First-principles data

Crystal	Symmetry	System	Method	Remark	CBM effective mass [m_e]
CaTiPb2O6	F-43m, #216	-	BEEF-vdW	-	0.37
In2SeS	P-6m2, #187	(0001) in-plane biaxial strain of +1%	r2SCAN+D3(BJ)	-	0.14
RbKCdO2	I4mm, #107	(001) in-plane biaxial strain of +3%	PBEsol	-	0.65
C6H4Br2O2Se	Pc, #7	-	r2SCAN+D3(BJ)-ATM	doubtful	1.02
WSSe	P3m1, #156	-	r2SCAN+D3(BJ)	-	0.41
Ca3Ni2O6	R-3c	-	r2SCAN	-	2.13
SnPb5S3Te3	Cm, #8	-	PBEsol	doubtful: the gap is so narrow that the bands may be inverted	0.35
C4H12F4O2Se2Sn2	P-1	+2.4% uniaxial strain along [100], other dimensions held	r2SCAN+D3(BJ)-ATM	-	1.81
C6H5NO3	P21/m, #11	under 4 GPa	r2SCAN+D3(BJ)-ATM	-	1.44
cubic CsPbCl3	Pm-3m, #221	(001) in-plane biaxial strain of -2%	SCAN	-	0.27
RbBrF2	R-3m, #166	-	PBEsol	-	1.09
Zn3InAlSe6	R3, #146	(0001) in-plane biaxial strain of +3%	MVS	-	0.20
V2OH2F2	C2/c, #15	-	r2SCAN	doubtful	4.46
MgGa2Te4	Aem2, #39	-	HLE16	doubtful	0.30
PbHg3STe3	R3m, #160	-	MVS	-	0.21
InGaS2Se	Cmc21	-	r2SCAN+D3(BJ)	-	0.21